First-principles data

* cubic Zn3PbS4 [Pm-3m]: DFT (r2SCAN) (remark: doubtful: the cell and its end members may not have kept one structure) energy of mixing from PbS and ZnS in the Fm-3m structure 191.2 meV/atom